PET-OMat-S (machine-learned potential) gives tetragonal LaCo2Al2B in P4/mmm a volume per atom of 15.4 Å³ per atom.

TM predicts that rhombohedral GaAl4AsSb4 in R3m (ε_biax = +1.5% in the (0001) plane) (remark: doubtful: the cell isn't fully relaxed) has a volume per atom of 28.3 Å³ per atom.